Simulation summary

[r2SCAN+rVV10] a-GeS₂, one Kr atom, at one cell's lowest site, centred 3.35 Å from the nearest atom of the undisturbed glass, closest contact Kr to S 3.43 Å, at rest (remark: a learned potential made the glass): Kr Bader charge = 0.00 e, maximum atomic displacement of the glass = 0.15 Å, E_strain (glass) = 0.03 eV